Ca₃ScAl₈ (P3m1) was studied in r²SCAN, where its nearest-neighbour Al–Al distance equals 2.72 Å, its nearest-neighbour Sc–Al distance equals 3.20 Å and its nearest-neighbour Ca–Al distance equals 3.22 Å.
Y₂HfS₅ (Cmcm) was studied in r2SCAN+rVV10, where its theoretical lowest direct energy gap with spin–orbit effects equals 2.34 eV.
Within HSE06, cobalt(II) metavanadate (P2₁/c) is found to have a theoretical smallest direct band-gap energy Eg,dir of 2.62 eV.
Within HSE06, Pd₂AgAu (Imma) is found to have a theoretical electronic band gap of 0.00 eV.
Mn₃SiN (Cmcm) was studied in r²SCAN, where its nearest-neighbour Mn–N distance equals 1.95 Å and its nearest-neighbour Mn–Si distance equals 2.49 Å.
BiMgS2Cl (C2/m) was studied in HSE06, where its theoretical electronic band gap equals 3.06 eV.
Ba₂Nb₃WO₁₂ (R3̄m) was studied in r2SCAN+U, where its theoretical electronic band gap equals 1.34 eV.
Within r²SCAN, YAu4Bi (P6/mmm) is found to have a real part ε1 of the complex permittivity for 633 nm light of -15 and an imaginary dielectric function ε2(633 nm) of 19.
LaPd₂Sb₂ (P4/nmm) was studied in r²SCAN, where its average interband dielectric loss factor ε″ over the 800–2500 nm band equals 31.
Within r²SCAN, Fe₂MoAl (Fm3̄m) is found to have an avg. Bader charge (Fe) of -0.74 e, an avg. Bader charge (Mo) of 0.04 e and an avg. Bader charge (Al) of 1.44 e.
Pd4Pt5Cu (P4/mmm) was studied in r²SCAN, where its absorptive part of the interband relative permittivity at 3 eV equals 11 and its absorptive part of the interband relative permittivity at 5 eV equals 4.3.
NiTeO3 (Pnma) was studied in r2SCAN+U, where its Pugh's ductility index (B/G) equals 1.72, its longitudinal acoustic velocity equals 5.53 km s⁻¹, its transverse speed of sound equals 3.16 km s⁻¹, its vm equals 3.51 km s⁻¹, its Debye temperature (ΘD) equals 460 K and its theoretical minimum κL equals 1.3 W/m-K.
MgAu6Zn8 (R-3) was studied in r²SCAN, where its average interband dielectric loss factor ε″ over the 800–2500 nm band equals 24.
Within r2SCAN+rVV10, Na6SrBr8 (Fm-3m) is found to have a mean atoms-in-molecules (AIM) basin volume for Na of 9.6 Å³, a mean atoms-in-molecules (AIM) basin volume for Sr of 18.5 Å³ and a mean atoms-in-molecules (AIM) basin volume for Br of 42.7 Å³.
Within r2SCAN+rVV10, GdErCl₆ (C2) is found to have a nearest-neighbour Er–Cl distance of 2.61 Å and a nearest-neighbour Gd–Cl distance of 2.67 Å.
Sr₄P₂O (Cmce) was studied in r2SCAN+rVV10, where its electric field gradient (EFG) Vzz at phosphorus nuclei equals -2.52 ×10²¹ V/m², its asymmetry parameter of the electric field gradient at P equals 0.07, its electric field gradient (EFG) Vzz at oxygen nuclei equals 4.53 ×10²¹ V/m², its asymmetry parameter of the electric field gradient at O equals 0.03, its abs(CQ) for O equals 2.80 MHz and its highest ν_NQR(O) equals 0.840 MHz.